Computed values

DLPNO-CCSD(T)/CBS//B3LYP-D4 plus ωB97M-V/SMD solvation gives the aqueous cleavage of the Si-Si bond of Si(BH3⁻)(SiH3)(OH)-SiH3 (a cluster model of silicon with boron) by HF2⁻ (3 further explicit waters, etchant at 1 mol/L, direct path with no adduct) (remark: this method missed its lab check; continuum solvation is poor at so high a charge) a Gibbs energy of the reactant complex relative to the separated reactants (25 °C) of 23.1 kJ/mol, a Gibbs energy of the first transition state relative to the separated reactants (Si-F forms and Si-Si breaks, 25 °C) of 95.1 kJ/mol, a Gibbs energy of the intermediate relative to the separated reactants (with the bond broken and a new group on the center, 25 °C) of 64.4 kJ/mol, a Gibbs energy of the second transition state relative to the separated reactants (3 H transfers, 25 °C) of 70.6 kJ/mol and a Gibbs energy of the product complex relative to the separated reactants (25 °C) of -69.5 kJ/mol. HSE06 on r2SCAN geometries gives AlN in P63mc (wurtzite structure, under a constant hydrostatic pressure of 4 GPa, in tension along [2-1-10], other stresses relaxed, stress and strain counted from the hydrostatic state) (remark: not checked against measurements) an ideal tensile strength (estimated at r2SCAN's peak strain) of 33.8 GPa. r2SCAN+rVV10//rev-vdW-DF2 gives EtCp* → cyclo[C(CH2CH2)CHCHCHCH]* + H* on Ru(10-11) (remark: the same calculation in rev-vdW-DF2 missed its lab check) an activation barrier from the adsorbed reactant of 0.47 eV. r2SCAN gives an O atom (bonded to 4 Zn; 2.85 Å from the defect) at an O vacancy (charge 0; the missing O was bonded to 1 In and 3 Zn; nearest metals In at 1.7 Å, Zn at 1.8 Å, Zn at 1.9 Å, Zn at 2.3 Å and Zn at 3.4 Å) in amorphous In-Zn-O with In:Zn = 1:3 (remark: such values missed their lab check; a learned potential made the glass) a quadrupole coupling C_Q of ¹⁷O of 2.54 MHz and a field-gradient asymmetry η of 0.53. rev-vdW-DF2 predicts that the reaction Ti(N(CH3)2)2(NH3)* → Ti(N(CH3)2)2(NH2)* + H* on N/Ti-terminated TiN(100) (remark: this method missed its lab check; the barrier may be too low, as DFT didn't follow the whole path) has an activation barrier from the adsorbed reactant of 0.44 eV. r2SCAN+rVV10 predicts that aniline adsorbed on α-cristobalite SiO2(101) with 2.4 OSiMe3 and 2.4 OH per nm² (coverage 0.61 per nm², intact) (remark: not checked against measurements; distant slab atoms move, so it may depend on the cell's size; one of several forms of this termination) has an adsorption energy (negative if bound) of -0.84 eV. harmonic transition-state theory on r2SCAN+rVV10//rev-vdW-DF2 gives P2(a) → 2 P(a), RhAl(110), Al/Rh termination (remark: the same calculation in rev-vdW-DF2 missed its lab check on barriers; an adsorbate's atoms are at most weakly bonded to each other) a log10 of the forward rate constant in s⁻¹ (200 °C) of 4.2, a log10 of the forward rate constant in s⁻¹ (300 °C) of 5.7 and a log10 of the forward rate constant in s⁻¹ (400 °C) of 6.7. r2SCAN predicts that a Si dangling bond (backed by two N and one O) near the interface of Si4O5N2 on Si(001) (1.9 Å into the amorphous Si4O5N2 from interface 1, total charge 0, reaction: Si• + HF → Si-F + H) (remark: one path at one site in one model; the bonds that change differ from those named; the released atom ends up bonded, not free; may include a change elsewhere in the stack; only H's modes are counted; not checked against measurements) has a zero-point correction to the forward barrier (with hydrogen) of -0.168 eV, a zero-point correction to the forward barrier (with deuterium) of -0.119 eV, a zero-point correction to the reverse barrier (with hydrogen) of -0.077 eV, a zero-point correction to the reverse barrier (with deuterium) of -0.055 eV, a zero-point correction to the reaction energy (with hydrogen) of -0.090 eV and a zero-point correction to the reaction energy (with deuterium) of -0.064 eV. scalar-relativistic Hartree-Fock gives a pair of neutral Na and Re atoms in vacuum (lowest electronic state found, relative to the separate atoms) (remark: not checked against measurements; lacks spin-orbit coupling, which matters here) an interaction energy (2.6 Å apart) of 0.710 eV. rev-vdW-DF2 predicts that the surface reaction C5H5* → cyclo[CCHCHCHCH]* + H* on Al3Ta(110) (Al termination) (remark: not checked against measurements) has a reaction energy (each species adsorbed separately) of 0.90 eV. r2SCAN+rVV10 predicts that wurtzite GaN with Be on 4.17% of the cation sites and Sn on 4.17% of the cation sites (stress-free, one quasi-random Ga44Be2Sn2N48 cell) has a mean Born effective charge of N (perpendicular to c) of -2.63 e and a mean Born effective charge of N (along c) of -2.76 e. r2SCAN ΔSCF predicts that Al on Ga's site next to interstitial H in InGaZnO4 in P2/m (Ga and Zn ordered in rows, charge +1, atom: Zn with 5 O at 1.93 to 2.25 Å, 2.2 Å from the defect) (remark: such values missed their lab check, which had only other elements) has a core-level Zn 2p binding-energy shift (relative to the perfect crystal) of 0.71 eV, an initial-state part of the Zn 2p shift (relative to the perfect crystal) of 0.69 eV and a final-state (screening) part of the Zn 2p shift (relative to the perfect crystal) of 0.02 eV. r2SCAN predicts that self-trapped holes (a peroxide at charge +2) in amorphous In-Ga-Zn oxide (In:Ga:Zn = 1:1:4) (remark: a learned potential made the glass; not checked against measurements, and a related check on crystals missed) has a standard deviation over sites at the top of the valence band of the transition level (+2/0) of 0.22 eV and a standard deviation over sites at the top of the valence band of the transition level above valence band (+2/0) of 0.22 eV. optB88-vdW//rev-vdW-DF2 predicts that NH3* → NH2* + H* on Mo(321) precovered with 9.0 C/nm² (1.11 nm² cell) (remark: the same calculation in rev-vdW-DF2 missed its lab check on clean surfaces' barriers; the surface itself rearranges; the search may have missed a lower arrangement of the layer; may include a further rebuilding of the surface) has an activation barrier from the adsorbed reactant of 0.99 eV and an energy of the transition state less that on the clean surface, both relative to the gas of 0.14 eV. rev-vdW-DF2//r2SCAN+rVV10 predicts that the reaction I(g) → I(surface) on I adsorbed on clean Al(110), coverage 8.9 nm⁻² (0.90 nm² cell) (remark: r2SCAN+rVV10 missed its lab check; a rebuilt layer, which a real surface needn't reach) has a mean reaction energy (from zero up to this coverage) of -2.53 eV. r2SCAN+rVV10//rev-vdW-DF2 predicts that Al/Co-terminated CoAl(110) with adsorbed NO (remark: the same calculation in rev-vdW-DF2 missed its lab check on binding energies; the slab's lower magnetic state isn't used) has a harmonic free energy of adsorption at 10 Pa (200 °C) of -1.50 eV, a harmonic free energy of adsorption at 10 Pa (300 °C) of -1.25 eV and a harmonic free energy of adsorption at 10 Pa (400 °C) of -1.01 eV.